compound; symmetry; theory; remark; highest-frequency Γ mode without LO–TO splitting [cm^-1]
Zn4MgS3Se2; R3m, no. 160; DFT (PBEsol); without LO-TO splitting; 379
SnZnAg2; I-4m2, no. 119; MACE-MPA-0 (machine-learned potential); without LO-TO splitting; 119
Si3C; P-3m1, no. 164; GFN1-xTB (tight binding); without LO-TO splitting; 659
Ti2N2S; P-3m1, no. 164; DFT (PBEsol); without LO-TO splitting; 618